DFT results

According to HSE06 on r²SCAN geometries, an O atom (neighbours Zn at 1.92 Å (which has 4 O), Zn at 1.99 Å (4 O), In at 2.03 Å (4 O), Zn at 2.32 Å (4 O); 3.57 Å from the defect) at an O vacancy holding one H (charge 0; as H on metal; the missing O was bonded to 2 In and 2 Zn; nearest metals In at 1.8 Å, In at 2.2 Å, Zn at 2.3 Å, Zn at 2.5 Å and Ga at 4.0 Å) in underdense amorphous InGaZnO₄ of density 5.24 g/cm³ (remark: not checked against measurements; a learned potential made the glass; this form is never the stable one in HSE06) has an isotropic ¹⁷O hyperfine coupling of -48.4 MHz, a principal ¹⁷O hyperfine value (smallest in size) of -38.1 MHz, a principal ¹⁷O hyperfine value (middle in size) of -38.4 MHz and a principal ¹⁷O hyperfine value (largest in size) of -68.7 MHz.